hexagonal boron nitride, Al–N defect pair (Al_B–N_B), at the measured lattice, charge -1, spin 1/2, about C1 symmetry, nucleus: N with 3 B at 1.44 to 1.50 Å, 1.5 Å from the atom with the most spin
functional: r2SCAN on HSE06 geometries
remark: this charge is never the stable one; a lower, rearranged state exists
C_Q(¹⁴N): 0.81 MHz
Voronoi spin population of the atom: 0.081 electrons